First-principles data

Crystal & Space group & Method & Result \\
\hline
HfAu4Al2 & R-3m, rhombohedral & r²SCAN & imaginary dielectric function ε_2 (interband only) at 3 eV 10; imaginary dielectric function ε_2 (interband only) at 5 eV 6.2 \\
Ca2Pt3Si & P6_3/mmc, hexagonal & r²SCAN & imaginary dielectric function ε_2 (interband only) at 3 eV 11; imaginary dielectric function ε_2 (interband only) at 5 eV 6.2 \\
HfZrMoPt & P4mm, tetragonal & r²SCAN & imaginary dielectric function ε_2 (interband only) at 0.5 eV 54; imaginary dielectric function ε_2 (interband only) at 0.75 eV 51; imaginary dielectric function ε_2 (interband only) at 1 eV 39; imaginary dielectric function ε_2 (interband only) at 1.25 eV 33; imaginary dielectric function ε_2 (interband only) at 1.5 eV 30; imaginary dielectric function ε_2 (interband only) at 2 eV 24 \\
Pd4Au3Bi & I4/mmm & r²SCAN & imaginary dielectric function ε_2 (interband only) at 3 eV 10; imaginary dielectric function ε_2 (interband only) at 5 eV 6.9 \\
Y2PtAu & Pmc21 & r²SCAN & imaginary dielectric function ε_2 (interband only) at 3 eV 11; imaginary dielectric function ε_2 (interband only) at 5 eV 7.2 \\
TbNiGe & Pnma, orthorhombic & r²SCAN & imaginary dielectric function ε_2 (interband only) at 0.5 eV 34; imaginary dielectric function ε_2 (interband only) at 0.75 eV 18; imaginary dielectric function ε_2 (interband only) at 1 eV 14; imaginary dielectric function ε_2 (interband only) at 1.25 eV 19; imaginary dielectric function ε_2 (interband only) at 1.5 eV 18; imaginary dielectric function ε_2 (interband only) at 2 eV 14 \\
YSc2Ru3 & P4/mmm, tetragonal & r²SCAN & imaginary dielectric function ε_2 (interband only) at 0.5 eV 29; imaginary dielectric function ε_2 (interband only) at 0.75 eV 14; imaginary dielectric function ε_2 (interband only) at 1 eV 6.6; imaginary dielectric function ε_2 (interband only) at 1.25 eV 5.8; imaginary dielectric function ε_2 (interband only) at 1.5 eV 7.2; imaginary dielectric function ε_2 (interband only) at 2 eV 10 \\
Ba3Au2P4 & C2/m, monoclinic & r²SCAN+rVV10 & imaginary dielectric function ε_2 (interband only) at 0.5 eV 25; imaginary dielectric function ε_2 (interband only) at 0.75 eV 16; imaginary dielectric function ε_2 (interband only) at 1 eV 9.9; imaginary dielectric function ε_2 (interband only) at 1.25 eV 11; imaginary dielectric function ε_2 (interband only) at 1.5 eV 12; imaginary dielectric function ε_2 (interband only) at 2 eV 10 \\
Y3IrPt2Sn3 & P-62m, hexagonal & r²SCAN & imaginary dielectric function ε_2 (interband only) at 3 eV 17; imaginary dielectric function ε_2 (interband only) at 5 eV 9.3 \\
Y2Pt3ZnGa4 & P-4m2, tetragonal & r²SCAN & imaginary dielectric function ε_2 (interband only) at 3 eV 8.8; imaginary dielectric function ε_2 (interband only) at 5 eV 7.8 \\
CaScAs & I4/mmm & r²SCAN & imaginary dielectric function ε_2 (interband only) at 0.5 eV 11; imaginary dielectric function ε_2 (interband only) at 0.75 eV 8.6; imaginary dielectric function ε_2 (interband only) at 1 eV 8.3; imaginary dielectric function ε_2 (interband only) at 1.25 eV 6.3; imaginary dielectric function ε_2 (interband only) at 1.5 eV 6.0; imaginary dielectric function ε_2 (interband only) at 2 eV 4.4 \\
SrNiPdP2 & I-4m2, tetragonal & r²SCAN & imaginary dielectric function ε_2 (interband only) at 3 eV 8.6; imaginary dielectric function ε_2 (interband only) at 5 eV 5.6 \\
ZrFeRh4Zn2 & P4/mmm & r²SCAN & imaginary dielectric function ε_2 (interband only) at 0.5 eV 25; imaginary dielectric function ε_2 (interband only) at 0.75 eV 36; imaginary dielectric function ε_2 (interband only) at 1 eV 34; imaginary dielectric function ε_2 (interband only) at 1.25 eV 33; imaginary dielectric function ε_2 (interband only) at 1.5 eV 32; imaginary dielectric function ε_2 (interband only) at 2 eV 25 \\
YScCuAg & P4mm, tetragonal & r²SCAN & imaginary dielectric function ε_2 (interband only) at 0.5 eV 95; imaginary dielectric function ε_2 (interband only) at 0.75 eV 60; imaginary dielectric function ε_2 (interband only) at 1 eV 23; imaginary dielectric function ε_2 (interband only) at 1.25 eV 11; imaginary dielectric function ε_2 (interband only) at 1.5 eV 8.4; imaginary dielectric function ε_2 (interband only) at 2 eV 8.5 \\
Hf2NiZnN & P4/nmm, tetragonal & r²SCAN & imaginary dielectric function ε_2 (interband only) at 3 eV 9.6; imaginary dielectric function ε_2 (interband only) at 5 eV 7.7 \\
Sr4LaTe5 & I4/mmm, tetragonal & r²SCAN+rVV10 & imaginary dielectric function ε_2 (interband only) at 0.5 eV 2.6; imaginary dielectric function ε_2 (interband only) at 0.75 eV 6.5; imaginary dielectric function ε_2 (interband only) at 1 eV 1.2; imaginary dielectric function ε_2 (interband only) at 1.25 eV 2.1; imaginary dielectric function ε_2 (interband only) at 1.5 eV 1.7; imaginary dielectric function ε_2 (interband only) at 2 eV 0.44 \\